DFT results

Hf2Mo2N3 (R3m) by DFT (PBEsol) => enthalpy of formation -0.71 eV per atom
Ge3Si11 (No. 160) by DFT-LDA (remark: doubtful: it includes the strain energy of another functional's geometry) => enthalpy of formation 0.01 eV per atom